Simulation summary

## double perovskite RuHoSr2O6
DFT (r2SCAN) results
mean phonon frequency (Sr): 126 cm-1
mean phonon frequency (Ho): 150 cm-1
mean phonon frequency (Ru): 272 cm-1
mean phonon frequency (O): 395 cm-1